Calculated properties

crystal; symmetry; system; functional; remark; result
monoclinic C5 Ge4 Si1; Cm; [010] axis strained by +1.5%, remaining dimensions unchanged; GGA-PBEsol; doubtful; DOS within ~0.2 eV of EF 0.125 states/eV per atom
orthorhombic Mg3 Sc1 Te4; Cmmm; -; GGA-PBEsol; -; DOS within ~0.2 eV of EF 0.523 states/eV per atom
Ti3Ru; Fm-3m; at 7.5 GPa; r²SCAN; -; "DOS within ~0.2 eV of EF 0.729 states/eV per atom; mean Fermi velocity ⟨vF⟩ 4.150 10⁵ m/s; spin polarization ratio near the Fermi energy -2.12 %; largest single-site spin moment (m_max) 1.223 μ_B"
cubic Fe1 Ga1 Mn1 V1; F-43m; +3.6% [111] uniaxial strain; GGA-PBEsol; -; "DOS within ~0.2 eV of EF 0.705 states/eV per atom; mean Fermi velocity ⟨vF⟩ 1.878 10⁵ m/s; spin polarization ratio near the Fermi energy -83.45 %; largest single-site spin moment (m_max) 0.843 μ_B; magnetocrystalline anisotropy energy E_MCA (positive favors an easy axis) 0.006 meV per atom; MCA energy density (+ easy axis, − easy plane) 0.078 MJ/m³"
cubic Ba2 Ni1 Pt1 S6; Fm-3m; under 3 GPa; LAK; -; DOS within ~0.2 eV of EF 1.012 states/eV per atom
cubic Ga1 Mg1 Pd2; Fm-3m; -; HSE06; -; "DOS within ~0.2 eV of EF 0.323 states/eV per atom; mean Fermi velocity ⟨vF⟩ 10.66 10⁵ m/s; Hill-averaged shear modulus GH 31.87 GPa; E_VRH 88.26 GPa; c11 141.0 GPa; c12 121.0 GPa"
orthorhombic Co1 Mo1 Ti1 W1; Imm2; +1% [010] uniaxial strain; SCAN+rVV10; -; "DOS within ~0.2 eV of EF 0.743 states/eV per atom; mean Fermi velocity ⟨vF⟩ 4.150 10⁵ m/s; spin polarization ratio near the Fermi energy 21.58 %; largest single-site spin moment (m_max) 1.527 μ_B"
orthorhombic O1 P3 Zr4; Cmmm; -; GGA-PBEsol; -; DOS within ~0.2 eV of EF 0.516 states/eV per atom
tetragonal Ba1 Fe1 La1 Mg2; P4/mmm; under biaxial strain of +2% in the (001) plane, other dimensions fixed; TM; -; "DOS within ~0.2 eV of EF 0.924 states/eV per atom; total energy per atom referenced to zero strain 5.157 meV per atom; ⟨σ∥⟩ (tension positive) 1.432 GPa"
rock-salt hafnium nitride; Fm-3m; [111] axis strained by +2.4%, remaining dimensions unchanged; TASK; -; "DOS within ~0.2 eV of EF 0.290 states/eV per atom; mean Fermi velocity ⟨vF⟩ 11.22 10⁵ m/s"
orthorhombic Hg3 Pb2 S2 Te3; Imm2; under 6 GPa; HSE06; -; DOS within ~0.2 eV of EF 0.181 states/eV per atom
rhombohedral Au1 Bi1 In2; R3m; -; HSE06; -; "DOS within ~0.2 eV of EF 0.306 states/eV per atom; mean Fermi velocity ⟨vF⟩ 11.07 10⁵ m/s"
tetragonal B1 Co1 Mg1 Mn2; P4/mmm; -; GGA-PBEsol; -; "DOS within ~0.2 eV of EF 0.505 states/eV per atom; spin polarization ratio near the Fermi energy -75.85 %; largest single-site spin moment (m_max) 2.446 μ_B"
tetragonal Al1 Ir6 Zr1; P4/mmm; -2% [001] uniaxial strain; MGGAC; -; DOS within ~0.2 eV of EF 0.719 states/eV per atom
tetragonal Co6 Pd1 Pt1; P4/mmm; +1.2% [110] uniaxial strain; LDA; -; "DOS within ~0.2 eV of EF 1.163 states/eV per atom; spin polarization ratio near the Fermi energy -71.15 %; largest single-site spin moment (m_max) 1.815 μ_B"
tetragonal Co2 Si2 Ti1; I4/mmm; -; r²SCAN; -; "DOS within ~0.2 eV of EF 0.485 states/eV per atom; Hill-averaged shear modulus GH 103.3 GPa; E_VRH 263.6 GPa; c11 309.5 GPa; c12 136.3 GPa; c13 126.8 GPa"